Simulation summary

Calculations on a Bi dopant on a Te site (next to 2 Cd and 2 Hg) in monoclinic Cd<sub>4</sub>HgS<sub>3</sub>Te<sub>2</sub> (space group Cm) (1 of 6 replaced) with mBEEF (remark: doubtful: it includes the strain energy of another functional's geometry) yield a substitution energy of 1.54 eV.